First-principles data

hydroxylated anatase TiO2(001), with 4.7 terminal OH per nm², reaction O-Ti(NMe2)3* + OH → O-Ti(NMe2)2(OH)* + NMe2 (ligand's substitution by a radical; following O-H* + Ti(NMe2)4 → O-Ti(NMe2)3* + HNMe2; the grafted Ti is bonded to one O of the surface), 1.28 nm² cell; r2SCAN+rVV10 (remark: the starting surface has a lower form); d_Ti-O (new bond, final state): 1.79 Å